Calculated properties

Q: What does HSE06 hybrid DFT give for rhombohedral Ba4 H1 I1 N2 in R-3m (under uniaxial strain of +1.5% in the [0001] direction)?
A: The computed minimum direct band gap is 2.108 eV.